Measurements on BaSiO3 (P212121) find a density of 4.4 g/cm³ (given as specific gravity). HSE06 predicts that orthorhombic barium metasilicate has a theoretical minimum direct energy gap of 6.48 eV, a calculated density of 4.38 g/cm^3 and an E_compound − E_competing phases of 23 meV/atom.
r2SCAN predicts that rhombohedral IrO3 (iridium(VI) oxide) (No. 167) has a cell volume per atom of 10.6 A^3/atom.
r²SCAN+rVV10 gives orthorhombic Nb2CuS4 (No. 58) a cell volume per atom of 16.9 A^3/atom.
AFQMC on cohesion (against r²SCAN+rVV10) predicts that anti-K2NiF4-type K4OBr2 has an auxiliary-field quantum Monte Carlo correction to the cohesive energy of -0.07 eV/atom.